Computed values

bare TiN(100), reaction [CH2O3S]H* + RuO4 → [CH2O3S]ORuO2(OH)* at a full inhibitor layer of methanesulfonic acid (bound by MeSO3H → CH3SO3* + ½ H2; 5.6 per nm²), 1.78 nm² cell
functional: rev-vdW-DF2//r²SCAN+rVV10
remark: not checked against measurements
reaction energy (from the separated reactants to the adsorbed products): -0.64 eV

bare Mo(110) surface, reaction Mo(CO)6 → Mo(CO)5* + CO* at a full inhibitor layer of iodoethane (bound by EtI → C2H5* + I*; 2.6 per nm²), less one molecule per cell,, 1.54 nm² supercell
functional: rev-vdW-DF2//r²SCAN+rVV10
remark: not checked against measurements; other bonds change too; the inhibitors move aside, over an unknown barrier
reaction energy (from the separated reactants to the adsorbed products): -3.40 eV

bare Co(0001) surface, reaction [C4H9O3P]H* + MoO2Cl2 → [C4H9O3P]MoOCl2(OH)* at a full inhibitor layer of butylphosphonic acid (bound by BuPO3H2 → PC4H10O3* + ½ H2; 5.4 per nm²), 1.47 nm² supercell
functional: optB88-vdW//r²SCAN+rVV10
remark: not checked against measurements
reaction energy (from the separated reactants to the adsorbed products): 2.18 eV

amorphous MoO3 with an OH density of 4.1 nm⁻², as a model of native Mo oxide, reaction BuPO3H2* → BuPO3H2 at a full inhibitor layer of butylphosphonic acid (bound by BuPO3H2 + OH* → PC4H10O3* + H2O; 3.4 per nm²), 1.46 nm² supercell
functional: ωB97M-V//r²SCAN+rVV10
remark: r2SCAN+rVV10 missed its lab check on layers' densities and losses; one patch of a glass that a learned potential made
reaction energy (to the separated products): 2.35 eV

bare Cu(111) surface, reaction C4H7O2* → C3H7* + CO2 at a full inhibitor layer of butanoic acid (bound by nPrCOOH → C4H7O2* + ½ H2; 6.1 per nm²), 1.48 nm² supercell
functional: rev-vdW-DF2//r²SCAN+rVV10
remark: r2SCAN+rVV10 missed its lab check on layers' densities and losses; the gaseous product is hardly bound there
reaction energy (to the adsorbed products): 2.34 eV

bare Ru(0001), reaction SiC4H10* + SiC4H9* + H* → Si2C4H11* + C4H9* at a full inhibitor layer of butylsilane (bound by SiH3(nBu) → SiC4H10* + H2; 6.3 per nm²), 1.57 nm² cell
functional: optB88-vdW//r²SCAN+rVV10
remark: r2SCAN+rVV10 missed its lab check on layers' densities and losses; the products may lie far above their lowest places
reaction energy (to the adsorbed products): 1.96 eV

amorphous HfO2 with 6.7 OH per nm², reaction O-H* + HfCp(OMe)3 → O-Hf(OMe)3* + CpH (HfCp(OMe)3 = (cyclopentadienyl)trimethoxohafnium) at a full inhibitor layer of acetic acid (bound by AcOH + OH* → C2H3O2* + H2O; 6.7 per nm²), less one molecule per cell,, 1.19 nm² cell
functional: rev-vdW-DF2//r²SCAN+rVV10
remark: not checked against measurements; a surface atom is drawn up, over an unknown barrier; one patch of a glass that a learned potential made
reaction energy (from the separated reactants to the adsorbed products): -0.33 eV
reaction energy (from the separated reactants to the separated products): -0.21 eV

amorphous SiO2 surface with an OH density of 4.1 nm⁻², reaction [C6H5O3P]H* + Ru(EtCp)2 → [C6H5O3P]Ru(EtCp)* + EtCpH (Ru(EtCp)2 = bis(ethylcyclopentadienyl)ruthenium) at a full inhibitor layer of phenylphosphonic acid (bound by PhPO3H2 + OH* → PC6H6O3* + H2O; 3.4 per nm²), less one molecule per cell,, 1.45 nm² supercell
functional: optB88-vdW//r²SCAN+rVV10
remark: not checked against measurements; one patch of a glass that a learned potential made; the slab has a lower form
reaction energy (from the separated reactants to the adsorbed products): -0.05 eV

bare W(110) surface, reaction HfCl4 → HfCl3* + Cl* at a full inhibitor layer of acetone (bound by acetone → C3H5O* + ½ H2; 4.7 per nm²), less one molecule per cell,, 1.48 nm² supercell
functional: optB88-vdW//r²SCAN+rVV10
remark: not checked against measurements
reaction energy (from the separated reactants to the adsorbed products): -0.57 eV

w-CoO(0001) with a bridging OH density of 5.7 × 10¹⁴ cm⁻² (Co native oxide model), reaction MoCl5 → MoCl4* + Cl* at a full inhibitor layer of 3-hexyne (bound by hexyne + H* → C6H11*; 2.8 per nm²), less one molecule per cell,, 1.40 nm² supercell
functional: optB88-vdW//r²SCAN+rVV10
remark: not checked against measurements; a surface atom is drawn up, over an unknown barrier; this method nearly closes the oxide's gap
reaction energy (from the separated reactants to the adsorbed products): -3.19 eV

bare Ir(111) surface, reaction HfCp(NMe2)3 → Hf(NMe2)3* + C5H5* (HfCp(NMe2)3 = (cyclopentadienyl)tris(dimethylamido)hafnium), 1.02 nm² supercell
functional: r²SCAN+rVV10
remark: not checked against measurements
reaction energy (from the separated reactants to the adsorbed products): -3.82 eV

amorphous Al2O3 with 7.2 OH per nm², reaction GaCl3 → GaCl2* + Cl* at a full inhibitor layer of aniline (bound by aniline + OH* → C6H6N* + H2O; 4.5 per nm²), less one molecule per cell,, 1.11 nm² cell
functional: rev-vdW-DF2//r²SCAN+rVV10
remark: not checked against measurements; one patch of a glass that a learned potential made; the slab has a lower form
reaction energy (from the separated reactants to the adsorbed products): -1.28 eV